Simulation summary

r2SCAN with HSE06 band edges predicts that C on O's site in Ag2O3 [Fdd2] (site 16b at 0.02 0.33 0.12) has a unpaired electrons (charge +2) of 0.00, a unpaired electrons (charge +1) of 1, a unpaired electrons (charge 0) of 0.00 and a unpaired electrons (charge -1) of 1.
r2SCAN+rVV10 with HSE06 band edges predicts that the S_Cl defect in C8H20Cl4N2Pb [P2_1/c, No. 14] (4e (0.04, 0.69, 0.22)) (remark: further charges may be stable; By its imaginary polar vibration the perfect crystal would distort at 0 K, and these numbers are for the undistorted form) has a unpaired electrons (charge 0) of 1 and a unpaired electrons (charge -1) of 0.00.